First-principles data

We ran PBEsol0 on Bi1 S1 Sb3 Se5 [Pm] (remark: doubtful: it includes the strain energy of another functional's geometry) and found that its energy of mixing from BiSb3Se6 and BiSb3S6 in the Cm structure is 4.321 meV/atom.